First-principles data

LiCrN₂ (I4̄2d), gap: HSE06, wavelength: 248, period: 100, width: 30, height: 150 by r2SCAN, with independent particles -> film's refractive index n at 248 nm 2.03, film's extinction coefficient k at 248 nm 1.39
ZrSe2 (R-3m), gap: HSE06, wavelength: 248, period: 100, width: 30, height: 150 by r2SCAN with the gap of HSE06, with independent particles -> film's refractive index n at 248 nm 3.13, film's extinction coefficient k at 248 nm 1.27
BaTa₂Nb₅O₉ (P4/mmm), gap: HSE06, wavelength: 248, period: 100, width: 30, height: 150 by PBEsol, with independent particles -> film's refractive index n at 248 nm 2.30, film's extinction coefficient k at 248 nm 1.43
SrPbZnWO6 (I-4), gap: HSE06, wavelength: 248, period: 100, width: 30, height: 150 by PBEsol with the gap of HSE06, with independent particles -> film's refractive index n at 248 nm 3.33, film's extinction coefficient k at 248 nm 1.06
TiV₂O₆ (P4₂/m), gap: HSE06, wavelength: 248, period: 100, width: 30, height: 150 by r2SCAN+U with the gap of HSE06, with independent particles -> film's refractive index n at 248 nm 3.14, film's extinction coefficient k at 248 nm 1.19
Ba₂BiAlS₅ (Pnma), gap: own, wavelength: 248, period: 100, width: 30, height: 150 by r2SCAN, with independent particles -> film's refractive index n at 248 nm 2.60, film's extinction coefficient k at 248 nm 1.20
Bi4O4TeCl2 (I4/mmm), gap: HSE06, wavelength: 248, period: 100, width: 30, height: 150 by r2SCAN with the gap of HSE06, with independent particles -> film's refractive index n at 248 nm 2.52, film's extinction coefficient k at 248 nm 1.99
Bi3Rh3O11 (Pn-3), gap: HSE06, wavelength: 248, period: 100, width: 30, height: 150 by r2SCAN, with independent particles -> film's refractive index n at 248 nm 2.86, film's extinction coefficient k at 248 nm 1.53
chalcopyrite LiGaTe₂ (I4̄2d), gap: own, wavelength: 248, period: 100, width: 30, height: 150 by r2SCAN+rVV10, with independent particles -> film's refractive index n at 248 nm 2.71, film's extinction coefficient k at 248 nm 1.82
Co₃RuB₅ (P1̄), gap: HSE06, wavelength: 248, period: 100, width: 30, height: 150 by r2SCAN, with independent particles -> film's refractive index n at 248 nm 2.55, film's extinction coefficient k at 248 nm 1.86
KTaN2 (I-42d), gap: G0W0, wavelength: 248, period: 100, width: 30, height: 130 by r2SCAN with the gap of G0W0 from r2SCAN, with independent particles -> film's refractive index n at 248 nm 2.70, film's extinction coefficient k at 248 nm 1.62
BaSrMgMoO₆ (F4̄3m), gap: G0W0, wavelength: 248, period: 100, width: 30, height: 150 by r2SCAN with the gap of G0W0 from r2SCAN, with independent particles -> film's refractive index n at 248 nm 2.89, film's extinction coefficient k at 248 nm 1.13
Li₄Ag₂PoTe₂ (P3̄m1), gap: G0W0, wavelength: 248, period: 100, width: 30, height: 150 by r2SCAN+D4 with the gap of G0W0 from r2SCAN, with independent particles -> film's refractive index n at 248 nm 2.88, film's extinction coefficient k at 248 nm 1.64
VMoO5F (P-1), gap: G0W0, wavelength: 248, period: 100, width: 30, height: 150 by r2SCAN+U with the gap of G0W0 from r2SCAN, with independent particles -> film's refractive index n at 248 nm 3.02, film's extinction coefficient k at 248 nm 1.19
TiTa₄N₆ (P6₃22), gap: HSE06, wavelength: 248, period: 100, width: 30, height: 180 by r2SCAN, with independent particles -> film's refractive index n at 248 nm 2.78, film's extinction coefficient k at 248 nm 1.63
Pd6ThO8 (Fm-3m), gap: HSE06, wavelength: 248, period: 100, width: 30, height: 150 by r2SCAN with the gap of HSE06, with independent particles -> film's refractive index n at 248 nm 1.80, film's extinction coefficient k at 248 nm 1.41